With DFT (r2SCAN), we obtain for the 119Sn nuclear gamma resonance (NGR) spectrum of copper scandium tin sulfide CuScSnS<sub>3</sub> in No. 11 a Sn Mössbauer isomer shift with respect to CaSnO<sub>3</sub> or SnO<sub>2</sub> of 3.73 mm/s, a ΔE<sub>Q</sub>(Sn) of 0.46 mm/s, a V<sub>zz</sub> at the Sn nucleus of -4.87 ×10²¹ V/m² and a η of the EFG at Sn of 0.91. Calculations on the 119Sn nuclear gamma resonance (NGR) spectrum of Sr<sub>3</sub>In<sub>2</sub>Sn intermetallic in No. 65 with DFT (r2SCAN) yield a Sn Mössbauer isomer shift with respect to CaSnO<sub>3</sub> or SnO<sub>2</sub> of 2.15 mm/s, a ΔE<sub>Q</sub>(Sn) of -1.11 mm/s, a V<sub>zz</sub> at the Sn nucleus of 13.3 ×10²¹ V/m² and a η of the EFG at Sn of 0.15. With DFT (r2SCAN), we obtain for the 119Sn nuclear gamma resonance (NGR) spectrum of InGaSn intermetallic in No. 107 a Sn Mössbauer isomer shift with respect to CaSnO<sub>3</sub> or SnO<sub>2</sub> of 2.81 mm/s, a ΔE<sub>Q</sub>(Sn) of 0.31 mm/s, a V<sub>zz</sub> at the Sn nucleus of -3.76 ×10²¹ V/m² and a η of the EFG at Sn of 0.00. Calculations on the 119Sn nuclear gamma resonance (NGR) spectrum of calcium manganese tin bromide CaMnSnBr<sub>6</sub> in No. 163 with r²SCAN+rVV10 yield a Sn Mössbauer isomer shift with respect to CaSnO<sub>3</sub> or SnO<sub>2</sub> of 4.23 mm/s, a ΔE<sub>Q</sub>(Sn) of -0.02 mm/s, a V<sub>zz</sub> at the Sn nucleus of 0.23 ×10²¹ V/m² and a η of the EFG at Sn of 0.00.